First-principles data

According to HSE06, a Cu–In defect pair (Cu_i–In_Hf) in m-hafnium oxide (most stable configuration of each charge state) (remark: not checked against measurements) has a P_min (q = +2, E_F at VBM), lowest principal value of the elastic dipole tensor P_ij (P > 0 for expansion) of 7.2 eV, a median eigenvalue of P_ij for q = +2 and E_F = E_v (positive = lattice expansion) of 12.3 eV and a largest principal value of the elastic dipole tensor in charge state +2 with the Fermi level at the VBM (positive for lattice expansion) of 16.1 eV.